Computed values

Compound; Symmetry; System; Theory; Phonon resistivity ρph perpendicular to c at T = 300 K [uOhm cm]; 300 K lattice-scattering resistivity along c [uOhm cm]; EPC constant λ; Electron mean free path (EMFP) at 300 K [nm]
PtAg3; P4/mmm; -; r²SCAN; 3.281; 3.942; 0.184; 31.21
ScSb (scandium monoantimonide); P6₃/mmc; at 2 GPa; GGA-PBEsol; 14.24; 24.31; 0.103; 23.88
TiCo2P2; P-3m1; -; r²SCAN; 29.96; 24.58; 0.365; 4.671
LaMg₄Si₃; P4/mmm; same cell size and shape as Mg₄LaGa₃; r²SCAN; 58.10; 26.73; 0.326; 7.609